Within ωB97M-V//r2SCAN+rVV10, the etch step (*Si)3SiH + HF(g) → (*Si)3SiF + H2(g) (HF replacing H) on Si(111), with one H on each top Si atom (1.15 nm² cell) (remark: not checked against measurements) is found to have an adsorption energy E_ads prior to reaction, with negative values for exothermic adsorption of -0.11 eV, an energy change of reaction, separated reactants to products after desorption of -0.94 eV, an energy change from the separated reactants to the products as adsorbed, desorption not included of -0.98 eV and an energy of the desorbed gaseous product relative to its adsorbed state of 0.05 eV.
Within r2SCAN+rVV10, a free-standing (011) film of 8 cation layers cut from polar orthorhombic (Pca21) ZrO2 (polar axis c, with 3 × (O replaced by 2 F) on each face per 38 Å² cell) (remark: not checked against measurements; includes the effect of the field from its faces' net charge; rough, as the bare film leaves this phase) is found to have a total-energy change per oxygen atom of the bare film replaced by 2 F, with uptake of HF and release of H₂O (exothermic if negative) of -1.751 eV.
Within ωB97M-V//ωB97X-D3(BJ), gaseous MoCl2(OH) (name: dichloro(hydroxo)molybdenum) is found to have an E(cation//cation) − E(cation//neutral) of -0.57 eV and an anion relaxation energy (E_relaxed − E_neutral geometry) of -0.60 eV.
An ordered monolayer of the phosphonic acid C10H6F17O3P (R-PO(OH)2 → RPO3H* + ½ H2, R = 1H,1H,2H,2H-perfluorodecyl) on Au(111) (clean surface) (surface density 2.75 molecules per nm², 1 in each cell) was studied in rev-vdW-DF2 (remark: not checked against measurements; without the herringbone reconstruction), where its ΔE_rxn per molecule (vs uncoated surface + gas, negative if favourable) equals -1.04 eV, its monolayer formation energy per unit area from the uncoated surface and the gas (negative if favourable) equals -2.9 eV/nm² and its Φ_bare equals 5.47 eV.
Within GGA-PBEsol, Sr₃Rh₈B₆ in Fmmm (r2SCAN-relaxed structure, a < b < c) is found to have a product of bulk resistivity and electron mean free path for current along a, with constant mean free path of 20.5 ×10⁻¹⁶ Ω m², a ρ₀λ product along b (constant mean free path approximation) of 23.4 ×10⁻¹⁶ Ω m², a resistivity–mean free path product for transport along c, constant-λ approximation of 20.6 ×10⁻¹⁶ Ω m² and a ρ×λ figure of merit (constant mean free path, from the isotropic average of the conductivity tensor) of 21.4 ×10⁻¹⁶ Ω m².
The reaction O-H* + MoF6 → O-MoF5* + HF on methylated amorphous SiO₂ with 2.8 Si-CH₃/nm² and 1.4 OH/nm² (model of SiOCH) (1.45 nm² of surface per supercell) was studied in ωB97M-V//r2SCAN+rVV10 (remark: not checked against measurements; one patch of a glass that a learned potential made; the slab may have a lower form), where its adsorbed-product state energy with respect to the isolated reactants equals -0.54 eV, its ΔEr for non-interacting reactants going to non-interacting products equals -0.24 eV and its energy cost of desorbing the volatile by-product equals 0.30 eV.
the gas-phase abstraction Rh(C2H4)2(acac) + H → Rh(CH3C(O)CHC(CH2)O)(C2H4)2 + H2 (acac: acetylacetonate) was studied in PW6B95-D3(BJ)//ωB97X-D3(BJ) (remark: the same calculation in ωB97M-V missed its lab check on transition metals' reaction enthalpies), where its molar reaction enthalpy ΔrH at T = 298 K equals -43.4 kJ/mol.
A Zn atom (bonded to 4 O; 3.14 Å from the defect) at an O vacancy holding two H (charge 0; as two H on metals; the missing O was bonded to 1 In, 1 Ga and 1 Zn; nearest metals Zn at 1.9 Å, Ga at 1.9 Å, In at 2.3 Å, Zn at 3.4 Å and Zn at 3.5 Å) in amorphous InGaZnO_x (In/Ga/Zn molar ratio 5/1/6) was studied in r²SCAN (remark: such values missed their lab check; a learned potential made the glass), where its zinc-67 quadrupolar coupling C_Q equals -17.2 MHz and its η (EFG) equals 0.71.
CaF₂ in Fm3̄m (CaF2-type, under uniaxial tensile stress along [111]) was studied in r²SCAN, where its lateral strain normal to both the tensile axis and [11̄0] at 1% elongation equals -0.3 %, its lateral strain normal to both the tensile axis and [11̄0] at 2.5% elongation equals -0.8 %, its lateral strain normal to both the tensile axis and [11̄0] at 5% elongation equals -1.5 %, its lateral strain normal to both the tensile axis and [11̄0] at 7.5% elongation equals -2.2 % and its lateral strain normal to both the tensile axis and [11̄0] at 10% elongation equals -2.8 %.
The reaction Si2H6(g) → SiH3* + SiH3* (dissociative adsorption; the two halves go to the two atoms of one dimer) at whichever two nearby dimer atoms give the lowest path (bare Si and bare Si) on clean Ge(001)-2x1, Si top layer (slab model with a 2.56 nm² lateral cell) was studied in rev-vdW-DF2//r2SCAN+rVV10 (remark: not checked against measurements), where its E_ads of the unreacted molecule (negative = bound) equals -0.54 eV and its energy change on going from the separated reactants to the product equals -2.30 eV.
the elementary step SiI₃CH₃* → CH₃* + SiI₃* over the Si termination of C49-TiSi₂(021) indexed with a < c < b was studied in harmonic transition-state theory on r2SCAN+rVV10//rev-vdW-DF2 (remark: the same calculation in rev-vdW-DF2 missed its lab check on barriers; a lower path, on which other bonds change too, may exist; only an estimate, as no saddle converged), where its log10 k_fwd (s⁻¹) at 200 °C equals 6.5, its log10 k_fwd (s⁻¹) at 300 °C equals 7.7, its log10 k_fwd (s⁻¹) at 400 °C equals 8.5 and its log10 of the reaction probability per incident gas molecule at 300 °C equals -5.4.
Within LAK on r2SCAN geometries, an O atom (bonded to 3 In and 1 Zn; to 3 In and 1 Ga without the defect; 3.47 Å from the defect) at interstitial H (charge -1; as a hydroxyl; nearest metals Zn at 2.3 Å, Ga at 2.3 Å, In at 2.6 Å, Ga at 2.7 Å and Ga at 3.2 Å) in InGaZnO₄ in the amorphous state (remark: such values missed their lab check; a learned potential made the glass; it may ionize in a larger cell; metals trap two of the electrons, and in HSE06 such forms are almost never as stable as charge +1; includes a lasting rearrangement of the glass; the sign means little, as η is near 1) is found to have a ¹⁷O QCC (C_Q) of -2.08 MHz.
atomic O adsorbed on GaAs(100)-(2×2), ending in As dimers with one H each (coverage 0.78 per nm², reacted: OH (with H from the surface, on As)) was studied in HSE06-D3//r2SCAN+rVV10 (remark: not checked against measurements; other products may be lower), where its reactive adsorption energy from the gas (negative if exothermic) equals -4.82 eV.
Within r2SCAN+rVV10, HCl on clean RuAl(110) (coverage 1.00 per nm², reacted: split into Cl (on Al and Ru) and H (on Ru), 1 Cl-H bond opened) (remark: this method missed its lab check; other products may be lower) is found to have a reactive adsorption energy from the gas (negative if exothermic) of -2.37 eV.
Within scalar-relativistic Hartree-Fock, a free pair of neutral helium and chromium atoms (most stable electronic state found, E = 0 for the dissociated atoms) (remark: not checked against measurements) is found to have an interaction energy at a separation of 1.2 Å of 6.081 eV, an interaction energy at a separation of 1.3 Å of 4.050 eV, an interaction energy at a separation of 1.4 Å of 2.753 eV, an interaction energy at a separation of 1.5 Å of 1.924 eV, an interaction energy at a separation of 1.6 Å of 1.390 eV and an interaction energy at a separation of 1.8 Å of 0.803 eV.
SiGe (F-43m) with Sn on 0.926% of the Si sites (2.2×10²⁰ cm⁻³) (ordered alloy, periodic array of neutral dopants, at the undoped r2SCAN lattice, no spin-orbit coupling) was studied in TASK on r2SCAN geometries (remark: the same calculation in HSE06 missed its lab check), where its calculated change in Eg with doping (host-like valence edge to host-like conduction edge) equals -0.009 eV.
V_{Zn}-mediated Si_{Zn} diffusion in wurtzite ZnO in P6₃mc (path: the lowest for long-range travel within one plane, charge 0) was studied in r²SCAN (remark: a rival form or path lies close; not checked against measurements), where its migration volume (positive if pressure raises the barrier) equals -3.0 Å³, its strain derivative of the migration barrier for biaxial strain in the (001) plane (tensile positive) equals 12 meV/%, its (∂Em/∂ε)_min over orientations, uniaxial stress along [100], tension positive equals -10 meV/% and its maximum strain derivative of the migration barrier over orientations, uniaxial stress along [100] (tensile strain positive) equals 25 meV/%.
Within r²SCAN, the Fᵢ defect in wurtzite GaN (total magnetization (μB): 0 for q = +1, 1 for q = 0) (remark: one charge is never the lowest (negative U); this method missed its lab check) is found to have an E(0/+) - E_VBM of 0.04 eV and an E_CBM - E(0/+) of 2.33 eV.
Within PBEsol on HSE06 geometries, a Si dangling bond (backed by three Si) (charge 0; spin moment 1 μB; 0.7 Å into the Si from the Si/SiO2 interface at the channel's lower face; nearest its centre are Si at 0.0 Å, Si at 2.3 Å and Si at 2.3 Å) in a stack of La-doped HfO₂/SiO₂ bilayer on the Si(001) substrate (remark: atoms' shifts narrowly missed their lab check; one small model of the interface) is found to have a defect-induced initial-state Si 2p binding-energy shift for one atom 3.4 Å from the defect center (higher-valued of 2 site types at that distance) of 0.08 eV, an initial-state O 1s XPS shift produced by the defect at a single atomic site 3.5 Å from its center of 0.00 eV, an initial-state Si 2p XPS shift produced by the defect at a single atomic site 3.6 Å from its center of 0.00 eV, a mean defect-induced chemical shift of the silicon 2p binding energy (initial state, 2 atoms at 3.7 Å from the defect centre) of 0.00 eV, an initial-state O 1s XPS shift produced by the defect at a single atomic site 3.7 Å from its center of 0.00 eV and an initial-state O 1s XPS shift produced by the defect at a single atomic site 3.8 Å from its center of -0.01 eV.
Within r2SCAN+rVV10, Lu-substituted Ga₀.₇₅Sc₀.₂₅N in the rocksalt structure (Lu cation-site fraction 12.5%) (zero external stress, random alloy modelled by one Ga₃₀Sc₁₂Lu₆N₄₈ SQS) is found to have a cell volume per cation of 20.84 Å³.
Within optB88-vdW//rev-vdW-DF2, the reaction Ir(MeCp)(chd)(g) + 15/2 H2(g) → Ir(s) + C6H6(g) + 6 CH4(g) (chd: 1,3-cyclohexadiene) (remark: this method missed its lab check, putting depositions too far uphill) is found to have an electronic reaction energy ΔEr of -7.31 eV, a Gibbs free energy of reaction at 200 °C and 1 bar partial pressure of each gas of -5.86 eV, a Gibbs free energy of reaction at 300 °C and 1 bar partial pressure of each gas of -5.77 eV and a Gibbs free energy of reaction at 400 °C and 1 bar partial pressure of each gas of -5.66 eV.
tricarbonyl(2,3-dimethylbutadiene)ruthenium adsorbed on bare RuO2(110) (intact molecule, surface coverage 0.85 nm^-2) was studied in r2SCAN+rVV10 (remark: the slab's magnetism is unchecked; the slab's magnetism is probably much exaggerated), where its substrate deformation energy E_def,sub equals 2.65 eV, its E_def(adsorbate) equals 5.64 eV, its E_int between the deformed adsorbate and surface equals -10.84 eV and its nonlocal dispersion component of E_ads equals -0.77 eV.
gaseous Al(OMe)2 (name: dimethoxoaluminium) was studied in ωB97X-D3(BJ), where its net atomic charge of aluminum in the Hirshfeld scheme equals 0.51 e, its minimum Hirshfeld charge of any OMe ligand equals -0.26 e, its maximum Hirshfeld charge among the OMe ligands equals -0.25 e, its spin population (Hirshfeld) of the aluminum atom equals 0.85, its minimum Hirshfeld α − β electron population of a single OMe ligand equals 0.06 and its highest sum of Hirshfeld atomic spin populations over one methoxido ligand equals 0.10.
SiF₃I on Si-terminated CoSi₂(111) was studied in optB88-vdW//rev-vdW-DF2 (remark: the same calculation in rev-vdW-DF2 missed its lab check), where its adsorbate binding energy (negative = attractive) equals -0.42 eV and its formation energy relative to HF(g), SiH₄(g), HI(g) and H₂(g) equals -5.02 eV.